Calculated properties

α-cristobalite SiO2(101) with 4.9 single silanols per nm², band of the bend of OH bonded to Hf and Si (mixed with the wag of NH2 bonded to Hf and N; 2 modes per cell) at the reacting site after the step O-HfCl3* + N2H4 → O-HfCl2(NHNH2)* + HCl (earlier: HfCl4 binds at O-H and loses Cl as HCl), 1.6 nm² cell by DFT-PBEsol (remark: not checked against measurements; the product may have lower forms; rough, from few k-points) → IR intensity per cell summed over both in-plane directions 170 km/mol